## Cs2SrF4 (space group I4/mmm)
GGA-PBEsol results
c33: 61.84 GPa
c44: 9.69 GPa
ν_VRH: 0.314
longitudinal sound velocity v_l (polycrystalline): 3.470 km s⁻¹
polycrystalline shear wave velocity: 1.806 km s⁻¹
Debye temperature Θ_D from the average sound velocity: 210.3 K

## MoAs (space group P-6m2)
GGA-PBEsol results
c33: 418.7 GPa
c44: 162.0 GPa
ω_max(Γ) of the simulation cell: 297.4 1/cm
ν_VRH: 0.260
longitudinal sound velocity v_l (polycrystalline): 6.317 km s⁻¹
polycrystalline shear wave velocity: 3.600 km s⁻¹

## WV2SiC4 (space group P3m1)
GGA-PBEsol results
c33: 363.7 GPa
c44: 65.22 GPa
ν_VRH: 0.350
longitudinal sound velocity v_l (polycrystalline): 7.008 km s⁻¹
polycrystalline shear wave velocity: 3.365 km s⁻¹
Debye temperature Θ_D from the average sound velocity: 502.4 K

## MgLaCu2P2 (space group P-3m1)
r²SCAN results
c33: 110.4 GPa
c44: 23.95 GPa
ν_VRH: 0.313
longitudinal sound velocity v_l (polycrystalline): 5.106 km s⁻¹
polycrystalline shear wave velocity: 2.664 km s⁻¹
Debye temperature Θ_D from the average sound velocity: 341.6 K